Within r2SCAN, Ag7Se3F [#8] is found to have a maximum ρλ over the transport axes of 316 ×10⁻¹⁶ Ω m².
Within r2SCAN, CrFe3 [#71] is found to have an unscreened Drude plasma energy of 4.24 eV, a lowest bare plasma energy over all polarisations of 3.72 eV, a lowest bulk plasmon energy of 7.16 eV, a solar absorptance αs (opaque) of 41 %, a T_vis of a 10 nm film of 17 % and a spectral width of the indefinite-permittivity range of 0.00 eV.
Within HSE06, C3H8O6P2Zn [#14] is found to have a calculated minimum direct band gap of 7.07 eV and a bandgap calculated with spin–orbit coupling (SOC) of 7.07 eV.
Within r2SCAN, Pd6Au3Zn [#11] is found to have a Pd-4d N(EF) per eV per Pd atom of 0.83, an Au-5d N(EF) per eV per Au atom of 0.19 and a Zn-3d N(EF) per eV per Zn atom of 0.007.
Within HSE06, LuCmN2 [#166] is found to have a calculated Eg of 0.00 eV.
Within r²SCAN+rVV10, La4SiTe2S [#10] is found to have an unscreened Drude plasma energy of 3.16 eV, a lowest bare plasma energy over all polarisations of 2.54 eV, a lowest bulk plasmon energy of 13.44 eV, a solar absorptance αs (opaque) of 64 %, a T_vis of a 10 nm film of 56 % and a spectral width of the indefinite-permittivity range of 0.00 eV.
Within r2SCAN, Hf6RuAs2 [#189] is found to have an ε2^inter(3 eV) of 15 and an ε2^inter(5 eV) of 12.
Within r2SCAN, Na2BeF4 [P21/c] is found to have a stiffness matrix element C11 of 77.4 GPa, a stiffness matrix element C12 of 32.4 GPa, a stiffness matrix element C13 of 28.6 GPa, a stiffness matrix element C22 of 63.0 GPa, a stiffness matrix element C23 of 32.1 GPa and a stiffness matrix element C33 of 54.8 GPa.
Within r2SCAN, Ba2AgPuO6 [#87] is found to have an effective mass of electrons of 9.10 m_0.
Within r2SCAN, Y3Ni2Si2 [#71] is found to have an ε2^inter(0.5 eV) of 43, an ε2^inter(0.75 eV) of 43, an ε2^inter(1 eV) of 41, an ε2^inter(1.25 eV) of 26, an ε2^inter(1.5 eV) of 26 and an ε2^inter(2 eV) of 14.
Within r2SCAN, CaZr2F10 [C2/c] is found to have a distance to the convex hull of 36 meV atom⁻¹, an E_coh per atom of 5.78 eV per atom and a mass per unit volume of 3.67 g/cm^3.
Within HSE06, SnSb2Te3 [#164] is found to have a bandgap calculated with spin–orbit coupling (SOC) of 0.00 eV.